Computed values

| Compound | System | Method | Remark | Result |
|---|---|---|---|---|
| Mo–O bond-breaking reaction in the etching of MoO3 by aqueous HF2⁻ with NH4⁺, modeled by the MoO2(OH)-OMoO2OH cluster | 3 further explicit waters, etchant at 1 mol/L, its parts already together, a path on which the metal first binds the new group | ωB97M-V/SMD//B3LYP-D4 | this method missed its lab check; in ωB97M-V/SMD it lies below a neighboring minimum, so is no barrier from that side; includes the metal's uptake of water; the metal may hold too few waters; forms with a further bridge, which can be much lower, were left out | Gibbs energy of the second transition state relative to the separated reactants (Mo-O breaks and 2 H transfers, 25 °C) 12.6 kJ/mol |
| cleavage of the Sc–O bond by HF in water for the ScF2(H2O)-OSc(OH)2(H2O) cluster model of Sc2O3 | 3 further explicit waters, etchant at 1 mol/L, a path on which the metal first binds the new group | LC-ωPBE-D3(BJ)/SMD//B3LYP-D4 | this method missed its lab check; in ωB97M-V/SMD it lies below a neighboring minimum, so is no barrier from that side; includes the metal's uptake of water; the metal may hold too few waters; forms with a further bridge, which can be much lower, were left out | Gibbs energy of the second transition state relative to the separated reactants (Sc-O breaks, 25 °C) -66.8 kJ/mol |